crystal & space group & system & theory & remark & surface energy σ [J/m2] \\
\hline
BaFe$_{2}$P$_{2}$O$_{8}$ (100) & P$\bar{1}$, triclinic & 4.0 Å film & r²SCAN & doubtful: it includes the strain energy of another functional's geometry & 0.61 \\
PtNiAl2 & I4/mmm & (100) surface, 8.3 Å film & GGA-PBEsol & - & 1.50 \\